formula; functional; remark; ordinary low-field Hall coefficient RH for B ∥ a at 295 K (negative for electrons) [×10⁻¹⁰ m³/C]; ordinary weak-field Hall coefficient at 295 K with the field along the c axis (negative for electron-like carriers) [×10⁻¹⁰ m³/C]; directional mean of the ordinary Hall coefficient for ωcτ ≪ 1 at 295 K (RH < 0 for electrons) [×10⁻¹⁰ m³/C]; phonon-limited Hall mobility at 295 K from direction-averaged transport coefficients [cm²/Vs]
β-PdBi2; PBEsol + Boltzmann transport with electron-phonon scattering; "the same calculation in r2SCAN missed its lab check on Hall coefficients for a constant mean free path; without dispersion, so weakly bound layers or chains may lie too far apart; the lattice has imaginary phonons at 295 K in one or more functionals"; -0.509; -1.72; -0.913; 3.7